First-principles data

| Compound | Symmetry | Theory | Density of states within about 0.4 eV of the Fermi energy [states/eV per atom] | Mixing enthalpy with respect to P6/mmm LaScCu4 and P6/mmm LaScNi4 [meV atom⁻¹] |
|---|---|---|---|---|
| LaScCuNi3 | P3m1 | BEEF-vdW | 0.835 | -1.638 |